{"formula": "MoCl5/a-Al2O3 with 7.2 surface OH groups per nm²", "case": "molecular adsorption, coverage 0.90 nm⁻²", "xc": "ωB97M-V//r2SCAN+rVV10", "remark": "not checked against measurements; one small patch, and a learned potential made the glass; the surface is metastable, as it has a lower form", "adsorption energy (negative if bound) [eV]": -1.97}
{"formula": "CO2 adsorbed on bare Pt(111)", "case": "coverage 0.94 per nm², intact", "xc": "rev-vdW-DF2", "remark": "the same calculation in r2SCAN+rVV10 missed its lab check", "adsorption energy (negative if bound) [eV]": -0.17}
{"formula": "EtSH adsorbed on hydroxylated monoclinic HfO2(-111), with 2.3 terminal OH and 2.3 bridging OH per nm²", "case": "coverage 0.76 per nm², intact", "xc": "rev-vdW-DF2//r2SCAN+rVV10", "remark": "not checked against measurements", "adsorption energy (negative if bound) [eV]": -0.97}
{"formula": "1,2,4-triazole adsorbed on amorphous SiO2 with 4.1 Si-CH3 per nm²", "case": "coverage 0.69 per nm², intact", "xc": "HSE06-D3//r2SCAN+rVV10", "remark": "not checked against measurements; one small patch, and a learned potential made the glass", "adsorption energy (negative if bound) [eV]": -0.73}
{"formula": "Ni(PF3)4 adsorbate on the NiAl(110) slab with mixed Al–Ni termination and a pre-existing Al adlayer of 12.2 atoms/nm²", "case": "surface cell area 1.64 nm²", "xc": "rev-vdW-DF2", "remark": "this method missed its lab check on clean surfaces", "adsorption energy (negative if bound) [eV]": -0.48, "change in adsorption energy from the clean surface (positive if weaker) [eV]": -0.03}
{"formula": "SiH2Cl2 adsorbed on Si-terminated C49-TiSi2(021) (axes a < c < b)", "xc": "RPBE//rev-vdW-DF2", "remark": "the same calculation in rev-vdW-DF2 missed its lab check; some starts fell apart, so it may be short-lived", "adsorption energy (negative if bound) [eV]": 0.16, "formation energy (against HCl(g), SiH4(g) and H2(g)) [eV]": -1.26}
{"formula": "CO on Al-terminated RuAl(100) with 5.6 I atoms per nm² preadsorbed", "case": "surface cell area 1.07 nm²", "xc": "optB88-vdW//rev-vdW-DF2", "remark": "the same calculation in rev-vdW-DF2 missed its lab check on clean surfaces; the surface itself rearranges", "adsorption energy (negative if bound) [eV]": -1.02, "change in adsorption energy from the clean surface (positive if weaker) [eV]": -0.15}
{"formula": "H2O2 on Rh(111) with 6.0 preadsorbed CH3C per nm²", "case": "surface cell area 1.01 nm²", "xc": "r2SCAN+rVV10//rev-vdW-DF2", "remark": "the same calculation in rev-vdW-DF2 missed its lab check on clean surfaces; the slab's lower magnetic state isn't used", "adsorption energy (negative if bound) [eV]": -0.85}
{"formula": "SiMe3(OH) adsorbed on bare CoSi2(111), ending in a Si-Co-Si trilayer", "case": "molecular adsorption, coverage 0.91 nm⁻²", "xc": "vdW-DF2", "remark": "not checked against measurements", "adsorption energy (negative if bound) [eV]": -0.40}
{"formula": "AlMe2Cl adsorbed on Ge(100)-(2×1), with one SH and one H on each dimer, and every SH on the same side of the row", "case": "molecular adsorption, coverage 0.78 nm⁻²", "xc": "rev-vdW-DF2//r2SCAN+rVV10", "remark": "not checked against measurements; counts from the monomer, though the vapour can be largely dimers", "adsorption energy (negative if bound) [eV]": -0.93}
{"formula": "AlMe2Cl adsorbed on bare Si0.5Ge0.5(100), with buckled dimers (p(2×2))", "case": "molecular adsorption, coverage 0.82 nm⁻²", "xc": "RPBE-D3//r2SCAN+rVV10", "remark": "the same calculation in r2SCAN+rVV10 missed its lab check; one random arrangement of the alloy; counts from the monomer, though the vapour can be largely dimers; at best metastable, as a reacted form is lower in r2SCAN+rVV10", "adsorption energy (negative if bound) [eV]": -1.46}
{"formula": "SiMe3(OMe) adsorbed on Ru(0001), with a full layer of H in fcc hollows", "case": "molecular adsorption, coverage 0.99 nm⁻²", "xc": "vdW-DF2", "remark": "not checked against measurements", "adsorption energy (negative if bound) [eV]": -0.44}
{"formula": "Mo(C6H6)2 adsorbed on Mo/N-terminated β-Mo2N(001)", "xc": "r2SCAN+rVV10//rev-vdW-DF2", "remark": "the same calculation in rev-vdW-DF2 missed its lab check", "adsorption energy (negative if bound) [eV]": -1.92, "formation energy (against Mo(s), CH4(g) and H2(g)) [eV]": 14.10}
{"formula": "CuCl adsorbed on the Al-terminated (001) face of θ-CuAl2 after preadsorption of 6.8 CH3 species per nm²", "case": "surface cell area 1.46 nm²", "xc": "rev-vdW-DF2", "remark": "this method missed its lab check on clean surfaces; the surface itself rearranges; the layer rearranges into a higher form than its reference, and a lower one may exist; an adsorbed state may be short-lived", "adsorption energy (negative if bound) [eV]": -2.88, "change in adsorption energy from the clean surface (positive if weaker) [eV]": 0.44}
{"formula": "MoOI adsorbed on Mo(111)", "xc": "RPBE//rev-vdW-DF2", "remark": "the same calculation in rev-vdW-DF2 missed its lab check", "adsorption energy (negative if bound) [eV]": -5.90, "formation energy (against Mo(s), HI(g), H2O(g) and H2(g)) [eV]": -3.19}
{"formula": "CH2CHCCH on Al/Ir-terminated IrAl(110)", "xc": "r2SCAN+rVV10//rev-vdW-DF2", "remark": "the same calculation in rev-vdW-DF2 missed its lab check", "adsorption energy (negative if bound) [eV]": -3.34, "formation energy (against CH4(g) and H2(g)) [eV]": 4.28}
{"formula": "NH2 on unpassivated TiN(100)", "case": "molecular adsorption, coverage 0.86 nm⁻²", "xc": "RPBE", "remark": "the same calculation in r2SCAN+rVV10 missed its lab check", "adsorption energy (negative if bound) [eV]": -2.48}
{"formula": "Si(nPr)(OMe)3 adsorbed on β-Si3N4(0001) with 6.0 F and 6.0 NH per nm²", "case": "molecular adsorption, coverage 0.67 nm⁻²", "xc": "ωB97M-V//r2SCAN+rVV10", "remark": "not checked against measurements", "adsorption energy (negative if bound) [eV]": -0.88}
{"formula": "CF2 on the fluorinated (111) surface of bixbyite Y2O3 carrying 3.1 bridging F atoms per nm²", "case": "molecular adsorption, coverage 0.52 nm⁻²", "xc": "ωB97M-V//r2SCAN+rVV10", "remark": "not checked against measurements; at best metastable, as a reacted form is lower in r2SCAN+rVV10", "adsorption energy (negative if bound) [eV]": -2.16}
{"formula": "HF adsorbed on fluorinated bixbyite In2O3(111), with 3.4 bridging F per nm²", "case": "coverage 0.56 per nm², intact", "xc": "ωB97M-V//r2SCAN+rVV10", "remark": "not checked against measurements; partly dissociated, with a bond stretched by over 18%; at best metastable, as a reacted form is lower in r2SCAN+rVV10; a bond of the surface opens", "adsorption energy (negative if bound) [eV]": -1.04}
{"formula": "imidazole adsorbed on diamond(100)-(2×1), with one H on each dimer atom", "case": "coverage 0.99 per nm², intact", "xc": "ωB97M-V//r2SCAN+rVV10", "remark": "not checked against measurements", "adsorption energy (negative if bound) [eV]": -0.44}
{"formula": "bare m-ZrO2(-111) with adsorbed WF6", "case": "molecular adsorption, coverage 0.75 nm⁻²", "xc": "ωB97M-V//r2SCAN+rVV10", "remark": "not checked against measurements; at best metastable, as a reacted form is lower in r2SCAN+rVV10", "adsorption energy (negative if bound) [eV]": -2.69}
{"formula": "AlCl3 on Al/Sc-terminated Al3Sc(111)", "xc": "optB88-vdW//rev-vdW-DF2", "remark": "the same calculation in rev-vdW-DF2 missed its lab check", "adsorption energy (negative if bound) [eV]": -1.84, "formation energy (against Al(s), HCl(g) and H2(g)) [eV]": -5.12}
{"formula": "TiCl4/a-InGaZnO4 with 6.9 surface OH groups per nm²", "case": "molecular adsorption, coverage 0.86 nm⁻²", "xc": "RPBE-D3//r2SCAN+rVV10", "remark": "not checked against measurements; one small patch, and a learned potential made the glass; the surface is metastable, as it has a lower form; a bond of the surface opens", "adsorption energy (negative if bound) [eV]": -1.94}